Simulation summary

## HgTe (P3221), at 2 GPa
rev-vdW-DF2 results
minimum optical phonon frequency ω_min at the Γ point (imaginary modes negative): 28.38 cm⁻¹

## HfMgSi (P6_3/mmc)
WC results
minimum optical phonon frequency ω_min at the Γ point (imaginary modes negative): 99.94 cm⁻¹